1. calcium platinum antimonide CaPt2Sb2 (P2_1/m): r²SCAN ε″ (interband, 3 eV) 9.6, ε″ (interband, 5 eV) 7.2
2. TcI3Br (P2_1/m): r²SCAN+rVV10 energy separation to the next valence band of the same spin 0.01 eV
3. intermetallic Nb4NiRh4 (I4/mmm): r²SCAN ε″ (interband, 3 eV) 29, ε″ (interband, 5 eV) 11
4. KNaMnCl4 (P21/m): r²SCAN+U+rVV10 energy separation to the next valence band of the same spin 0.23 eV
5. Hg3Cd3Sb2Br6 (P-3m1): r²SCAN+rVV10 energy above the hull (EAH) 47 meV per atom, E_coh per atom 2.10 eV atom⁻¹, calculated density 6.20 g cm⁻³, formation energy with SOC -0.626 eV atom⁻¹
6. manganese iron boride Mn3FeB4 (Pm): r²SCAN magnetization 1.45 T, DOS spin polarization at EF 7 %
7. Ni5(SeO3)4Br2 (P-1): r²SCAN+U elastic tensor component C44 24.5 GPa, elastic tensor component C55 25.0 GPa, elastic tensor component C66 37.5 GPa, elastic tensor component C14 4.9 GPa, elastic tensor component C15 -2.8 GPa, elastic tensor component C16 4.4 GPa
8. LiNdP4O12 (C2/c): r²SCAN average net Bader charge per Li atom 0.91 e, average net Bader charge per Nd atom 2.41 e, average net Bader charge per P atom 3.89 e, average net Bader charge per O atom -1.57 e